- In6PAs5 (space group No. 8), neutral P_As (site 4 of 5), 36-atom cell, from the pure elements: r²SCAN formation enthalpy 0.06 eV
- MgZn2O3 (space group No. 119), neutral Mg_Zn, under -2.4% of biaxial strain in the (001) plane, 30-atom cell, from the pure elements: RPBE (remark: doubtful: it includes the strain energy of another functional's geometry) formation enthalpy -2.42 eV
- Ta5NbN6 (space group No. 25), neutral V_N (site 3 of 4), 24-atom cell, from the pure elements: rev-vdW-DF2 (remark: doubtful: it includes the strain energy of another functional's geometry) formation enthalpy 5.19 eV
- Sn2Si4C5Ge (space group No. 156), neutral V_Si (site 1 of 4), 36-atom cell, from the pure elements: DFT-LDA (remark: doubtful: it includes the strain energy of another functional's geometry) formation enthalpy -0.28 eV
- B2 ScCu (space group No. 221), neutral V_Sc, 32-atom cell, Cu-rich: MACE-MPA-0 (machine-learned potential) formation enthalpy 1.75 eV
- Li2SnN2 (space group No. 164), neutral V_Li, 45-atom cell, from the pure elements: r²SCAN (remark: doubtful: it includes the strain energy of another functional's geometry) formation enthalpy 2.53 eV
- GaAlNP (space group No. 156), neutral V_N (next to 4 Al), under -1% of biaxial strain in the (0001) plane (on the ordered crystal's own axes), 32-atom cell, from the pure elements: GGA-PBE (remark: doubtful: it includes the strain energy of another functional's geometry) formation enthalpy 4.69 eV
- Hf2Zr3Pb (space group No. 187), neutral Zr_i, 24-atom cell, from the pure elements: GGA-PBEsol formation enthalpy 3.89 eV